| crystal | case | theory | remark | lower limit of log10 of the uptake rate on H-terminated Si over that on SiO2 (250 °C) | lower limit of log10 of the uptake rate on H-terminated Si over that on SiO2 (350 °C) | upper limit of log10 of the uptake rate on H-terminated Si over that on SiO2 (250 °C) | upper limit of log10 of the uptake rate on H-terminated Si over that on SiO2 (350 °C) |
|---|---|---|---|---|---|---|---|
| H-Si(100) (2×1, singly terminated dimer atoms) relative to a-SiO₂ at a surface OH coverage of 4.1 nm⁻² | initial uptake of tricarbonyl(trimethylenemethane)ruthenium after the inhibitor trimethoxy(propyl)silane (100 Pa; a layer with a one-molecule gap in each cell wherever it stays), precursor gas at 10 Pa | transition-state theory on r2SCAN+rVV10 (no better than guessing on published processes) | this method missed its lab check on sticking probabilities; first steps on ideal surfaces, not a film's selectivity; one patch of a glass that a learned potential made; the limits are for a further step that takes 1 s or no time; the reference surface relaxed to a lower form; the slab has a lower form; this approach missed its lab check on selectivity; uptake on H-terminated Si is rough | -7.7 | -6.6 | -6.2 | -3.3 |